Computed values

Compound  Space group  System  Functional  Remark  Surface energy [J/m2]
La5P4S  I4/mmm  (001) surface, 14.9 Å film  SevenNet-0 (machine-learned potential)  -  0.57
SrCa₂Zn₂Si₂  R-3m, #166  (11-20) facet, 6.3 Å film  r2SCAN+SOC  doubtful: it includes the strain energy of another functional's geometry  0.93
CaLaSi₂  Cmcm, #63  (001) facet, 16.4 Å film  optB86b-vdW  doubtful: it includes the strain energy of another functional's geometry  1.17
ZrNbO₄  C2/m, #12  (001) facet, 19.2 Å film  r2SCAN-L  doubtful: it includes the strain energy of another functional's geometry  0.72
MnPdS₂  R-3m, #166  (10-10) facet, 3.6 Å film  vdW-DF-C09  doubtful: it includes the strain energy of another functional's geometry  1.18
Fe₂Pt₃  Fdd2, #43  (100) facet, 9.2 Å film  mBEEF  doubtful: it includes the strain energy of another functional's geometry  1.44
NbW₄Mo₅  P4/mmm, #123  (101) facet, 9.3 Å film  HSE06  doubtful: it includes the strain energy of another functional's geometry  3.93
ScHfAu₄  P4/mmm, #123  (110) facet, 9.9 Å film  HSE06  doubtful: it includes the strain energy of another functional's geometry  1.34
Ru₂Si  Pnma, #62  (010) facet, 4.0 Å film  PET-OMat-S (machine-learned potential)  -  2.27
Mg₂Au₃Bi  P4/mmm, #123  (101) facet, 15.8 Å film  HSE06  doubtful: it includes the strain energy of another functional's geometry  0.86
Hf₆C₃N₂O  C2/m, #12  (100) facet, 6.8 Å film  SevenNet-0 (machine-learned potential)  -  1.64
Ca₂AgIn  Pmma, #51  (100) facet, 10.5 Å film  SevenNet-0 (machine-learned potential)  -  0.40
InCu3O2  Cmce  (110) surface, 6.9 Å film  vdW-DF-cx  doubtful: it includes the strain energy of another functional's geometry  0.73
CaZn₂Sb₂  Amm2, #38  (010) facet, 12.9 Å film  HSE06  doubtful: it includes the strain energy of another functional's geometry  0.48
CrB-type vanadium monoboride  -  (100) facet, 9.0 Å film  PET-OMAD-S (machine-learned potential)  -  4.33
Cs₂SrSn₂S₄  C2/m, #12  (110) facet, 7.9 Å film  rSCAN  doubtful: it includes the strain energy of another functional's geometry  0.19
MgNb₂S₄  Pnnm, #58  (001) facet, 8.4 Å film  r2SCAN  -  1.59
NaLi₂AsO₄  Pmn2₁, #31  (010) facet, 10.4 Å film  PBEsol  -  0.43
ordered RuGe₀.₅Si₀.₅  P2₁, #4  (100) facet, 9.5 Å film  LDA  doubtful: it includes the strain energy of another functional's geometry  2.41
Sc₃Ru₂Au  P4/mmm, #123  (110) facet, 9.2 Å film  PBEsol  -  1.87
PtAg2  P-3m1  (10-11) surface, 9.2 Å film  LDA  doubtful: it includes the strain energy of another functional's geometry  1.96
Ta5Mo4  I4/mmm  (101) surface, 12.1 Å film  r2SCAN+SOC  doubtful: it includes the strain energy of another functional's geometry  3.23
Y₄AsTe₃  I4/mmm, #139  (100) facet, 12.0 Å film  PET-OMat-S (machine-learned potential)  -  0.30
CoNi₅  Cmmm, #65  (010) facet, 10.4 Å film  HSEsol  doubtful: it includes the strain energy of another functional's geometry  2.27